First-principles data

r²SCAN run on Ir2Ru(001) surface (space group Immm) finished: WF = 4.83 eV
r²SCAN run on ZnMn8Zr3 (space group P3m1) finished: elongation of the Wulff polyhedron = 1.03, flatness of the crystal's equilibrium form = 1, percentage of total facet area from the dominant form in the equilibrium morphology = 29 %, Wulff-averaged surface energy = 1.75 J/m^2, nanoparticle formation energy (size 5 nm) = 0.124 eV/atom, sphericity (Wulff construction) = 0.97
r²SCAN run on Pt2Pd2Fe (space group C2/m) finished: magnetization M = 0.95 μB/atom
r²SCAN run on ThGe2(041) surface (space group Cmmm) finished: E_surf = 1.13 J/m^2
r²SCAN run on Co3Fe2Ge(01-12) surface (space group P-3m1) finished: WF = 4.79 eV
r2SCAN+rVV10 run on La2Mg5Ag3 (space group Cmc21) finished: formation energy = -0.18 eV/atom
r²SCAN run on AgTc2Zr3 (space group P4/mmm) finished: shear modulus of elasticity = 53 GPa, elastic modulus = 141 GPa
r²SCAN run on Ni3Zr2Si4(101) surface (space group Cmce), ISPIN = 1 finished: E_surf = 1.80 J/m^2
r²SCAN run on Nb2Hf2C3 (space group C2/m) finished: crystallographic density D_x = 10.23 g cm⁻³, energy above the convex hull of competing phases = 20 meV atom⁻¹, cohesive energy E_c = 7.77 eV/atom, Fermi-level density of states = 0.30 per eV per atom
r²SCAN run on FeB-type CuLa, ISPIN = 1 finished: crystallographic density D_x = 6.84 g cm⁻³, cohesive energy E_c = 4.08 eV/atom, Fermi-level density of states = 0.602 per eV per atom
r²SCAN run on Ca2Rb3F7 (space group P42/mnm) finished: shear modulus of elasticity = 18 GPa, elastic modulus = 47 GPa
r²SCAN run on Ga4InRh5(111) surface (space group P4/mmm) finished: WF = 4.74 eV
r²SCAN run on SiPN3 (space group P21) finished: magnetization M = 0.00 μB/atom
r²SCAN run on Hg3Pd5 (space group Cmmm) finished: shear modulus of elasticity = 36 GPa, elastic modulus = 99 GPa
r2SCAN+rVV10 run on MoAg8Sb7S8 (space group P1) (remark: the magnetic order is undecided) finished: magnetization M = 0.05 μB/atom
r2SCANh run on InBi15O24 (space group P1) finished: average volume per atom = 18.0 A^3/atom
r²SCAN run on Ag5Mg2Li2 (space group I4/mmm) finished: magnetization M = 0.00 μB/atom
r²SCAN run on Sn23Rh36Ru (space group R3) finished: average volume per atom = 17.7 A^3/atom
r²SCAN run on Ru3Mo (space group P63/mmc) finished: shear modulus of elasticity = 172 GPa, elastic modulus = 439 GPa
r²SCAN run on SnTi3O8 (space group P2) finished: depth of the electron polaron state below the conduction band minimum = 0.72 eV, self-trapping energy of the electron polaron = 0.14 eV, E_ST (electron localised on a metal or metalloid) = 0.14 eV
HSEsol run on BiSn8Mg8Sb15 (space group C2) finished: crystallographic density D_x = 4.87 g cm⁻³, energy above the convex hull of competing phases = 31 meV atom⁻¹
r²SCAN run on SnAlZr4C2 (space group P-6m2) finished: crystallographic density D_x = 6.26 g cm⁻³, energy above the convex hull of competing phases = 33 meV atom⁻¹, cohesive energy E_c = 6.42 eV/atom, Fermi-level density of states = 0.31 per eV per atom
the study of a defect (r2SCAN, along one configuration coordinate) run on Al3ScN4 (space group Cm), Sn at the N position (Sn_N) finished: full width at half maximum of the defect emission at 300 K = 0.49 eV, HR factor of the defect = 7.1
HSE06 run on Lu4Hf3O12 (space group P-1) finished: calculated bandgap = 6.17 eV